First-principles data

We ran r2SCAN with HSE06 band edges on a native oxygen interstitial in orthorhombic AlTaO4 (Pbcn) and found that its charge-state transition level (+2/+1) referenced to the VBM is 0.76 eV, its charge-state transition level (+2/+1) under the CBM is 4.20 eV, its charge-state transition level (+1/0) referenced to the VBM is 1.22 eV, its donor ionization energy (+1/0) is 3.73 eV, its charge-state transition level (0/-2) referenced to the VBM is 3.15 eV and its charge-state transition level (0/-2) under the CBM is 1.81 eV.
When monoclinic AuAsO4 (C2/c) is calculated with r2SCAN, the formation energy from the elements is -0.81 eV atom⁻¹.
We ran r2SCAN on a (01-12)-oriented surface of rhombohedral Ni2Fe3Sn(PO4)6 (R3) (outermost layer a half layer of Ni, subsurface 2 O and 4 O) and found that its work function is 7.32 eV.
We ran r2SCAN on a (1 0 0)-oriented surface of cubic Ca6Ag16N (Im-3m) (outermost layer a half layer of Ca2Ag4, subsurface 4 Ag) and found that its vertical relaxation of surface calcium (negative towards the centre of the slab) is -0.13 Å and its vertical relaxation of surface silver (negative towards the centre of the slab) is -0.09 Å.
When a pair of Ir_La and La_Ir antisite defects in rhombohedral La3Ir2 (R-3) (charge: 0) is calculated with r2SCAN, the defect formation energy E_form of a closely spaced antisite pair is 2.34 eV.
We ran r2SCAN+rVV10 with HSE06 band edges on a hydrogen interstitial in rhombohedral ordered MgBr0.5Cl1.5 (R-3m) (optimal growth conditions for forming the defect) and found that its defect formation energy at mid-gap is 2.65 eV.
We ran r2SCAN on a (0 1 0)-oriented surface of monoclinic Ca2InNbO6 (P21/c) (outermost layer O, subsurface O and Ca, from the bulk band edges) and found that its valence band maximum below the vacuum level is 7.09 eV.
When a (10-11)-oriented surface of rhombohedral CaVO3 (R-3c) (outermost layer a half layer of CaO, subsurface O) is calculated with r2SCAN, the work function is 3.62 eV.
We ran HSE06 on an oxygen-site vacancy in rhombohedral LiNbO2 (R3m) (on the 3a site, fractional coordinates 0, 0, 0.59) and found that its acceptor ionization energy (0/-1) is 1.77 eV, its charge-state transition level (0/-1) under the CBM is 0.68 eV, its charge-state transition level (-1/-2) referenced to the VBM is 2.31 eV and its charge-state transition level (-1/-2) under the CBM is 0.14 eV.
We ran r2SCAN+rVV10 with HSE06 band edges on Te on Cd's site in Cd3Te2Se (Cc) (site 4a at 0.0 0.24 0.52) and found that its charge-state transition level (-1/-2) referenced to the VBM is 1.39 eV and its charge-state transition level (-1/-2) under the CBM is 0.08 eV.
We ran r2SCAN with HSE06 band edges on zirconium substituting for lutetium in orthorhombic Lu2Mo3O12 (Pbcn) (optimal growth conditions for forming the defect) (remark: further charges may be stable) and found that its defect formation energy at mid-gap is -0.62 eV.
We ran r2SCAN on a (0 0 1)-oriented surface of orthorhombic Ti4SiN2 (Cmcm) (outermost layer TiSi, subsurface Ti) and found that its work function is 3.97 eV.
When oxygen substituting for chlorine in monoclinic C10Cl8 (P21/c) (4e site (0.25, 0.57, 0.26)) is calculated with HSE06, the acceptor ionization energy (0/-1) is 1.89 eV and the charge-state transition level (0/-1) under the CBM is 1.03 eV.
When a sulfur-site vacancy in monoclinic Cu2In2SeS3 (C2) (Wyckoff 4c, x = 0.25, y = 0.74, z = 0.72, in the chemical potential limit that most favors the defect) is calculated with r2SCAN with HSE06 band edges, the formation energy at the VBM for charge state 0 is 1.08 eV and the formation energy at the VBM for charge state -1 is 2.83 eV.
We ran r2SCAN on a (0 1 1)-oriented surface of orthorhombic SrYCuSe2S (Cmcm) (outermost layer Cu, subsurface Se, from the bulk band edges) and found that its conduction band minimum below the vacuum level is 4.09 eV.
When a pair of Cd_Y and Y_Cd antisite defects in B2 YCd (charge: 0) is calculated with r2SCAN, the defect formation energy E_form of a closely spaced antisite pair is 1.91 eV.
When the complex formed by calcium substituting for lanthanum and calcium substituting for lanthanum in rhombohedral LaAlO3 is calculated with r2SCAN, the lowest energy found at a separation of 5.36 Å relative to the nearest-neighbor pair (charge state -2) is -0.05 eV and the lowest energy found at a separation of 5.37 Å relative to the nearest-neighbor pair (charge state -2) is -0.05 eV.
We ran r2SCAN on the (211) surface of Zn4P6N12S (I-43m) (ending in half a plane of N over N and 3 Zn and, on the other side, ending in half a plane of N over 2 P) and found that its γ_avg is 2.13 J/m² and its mean direction-averaged surface stress (tensile positive) is -0.1 N/m.
When a (0001)-oriented surface of trigonal Ta7Nb2 (P-3m1) (outermost layer a half layer of Nb, subsurface Ta) is calculated with r2SCAN, the γ_avg is 2.80 J/m² and the mean direction-averaged surface stress (tensile positive) is 1.8 N/m.
When the (001) surface of BiMnS2Cl (Pnma) (ending in Mn over S, from the bulk band edges) is calculated with r2SCAN, the valence band maximum below the vacuum level is 6.27 eV.
We ran HSE06 on a phosphorus-site vacancy in orthorhombic Sr3P4 (Fdd2) (site multiplicity 16, Wyckoff letter b, coordinates 0.09, 0.17, 0.99) (remark: further charges may be stable) and found that its charge-state transition level (+1/0) referenced to the VBM is 1.44 eV and its donor ionization energy (+1/0) is 0.05 eV.
When a (0 1 0)-oriented surface of monoclinic LaY5Sb6 (C2/m) (outermost layer LaYSb2, subsurface Y2Sb2 and, on the other side, outermost layer Y2Sb2, subsurface Y2Sb2) is calculated with r2SCAN+rVV10, the γ_avg is 1.25 J/m² and the mean direction-averaged surface stress (tensile positive) is 1.0 N/m.
When a beryllium-site vacancy in tetragonal Zn3BeTe4 (I-42m) is calculated with r2SCAN+rVV10 with HSE06 band edges, the no. of unpaired electrons for defect charge -1 is 1 and the no. of unpaired electrons for defect charge -2 is 0.00.
We ran r2SCAN on a (1 0 0)-oriented surface of monoclinic Y2Mo3Si4 (P21/c) (outermost layer Si, subsurface Y) and found that its vertical relaxation of surface silicon (negative towards the centre of the slab) is -0.03 Å.
When a (2 0 -1)-oriented surface of monoclinic Sr4Ti5Si4O22 (C2/m) (outermost layer a half layer of O, subsurface TiO2, from the bulk band edges) is calculated with r2SCAN, the conduction band minimum below the vacuum level is 5.35 eV.
When a statistically disordered mixed crystal of HgZnTe (Hg content 48.6%) (F-43m) is calculated with HSE06, the calculated band gap with SOC is 0.78 eV and the calculated bowing constant of the band gap is 0.43 eV.
When a gallium-site vacancy in tetragonal MgGa2SiAs4 (I-42m) (optimal growth conditions for forming the defect) is calculated with r2SCAN with HSE06 band edges (remark: further charges may be stable), the formation energy at the VBM for charge state -3 is 5.07 eV.
We ran r2SCAN with HSE06 band edges on Sr on Si's site in 4H-SiC (P63mc) (site 2a at 0 0 0, in the growth that favours it most) (remark: further charges may be stable) and found that its formation energy at the VBM for charge state +1 is 6.38 eV, its formation energy at the VBM for charge state 0 is 7.39 eV, its formation energy at the VBM for charge state -1 is 8.84 eV and its formation energy at the VBM for charge state -2 is 10.78 eV.
We ran r2SCAN+U on the (010) surface of CsMn2V2O7Cl (Pma2) (ending in half a plane of Mn2Cl2 over Cs) and found that its vertical relaxation of surface manganese (negative towards the centre of the slab) is -0.54 Å and its vertical relaxation of surface chlorine (negative towards the centre of the slab) is 1.08 Å.
We ran r2SCAN on a (2 1 1)-oriented surface of filled skutterudite NdOs4P12 (outermost layer P, subsurface P, P and Os2P2) and found that its work function is 4.77 eV.
We ran r2SCAN+rVV10 with HSE06 band edges on chromium substituting for copper in tetragonal CuGa3As2Te2 (P-4m2) (optimal growth conditions for forming the defect) and found that its defect formation energy at mid-gap is 1.17 eV.
We ran r2SCAN on the (10-10) surface of TmAgSi (P-62m) (ending in half a plane of TmAgSi over Ag) and found that its work function is 3.73 eV.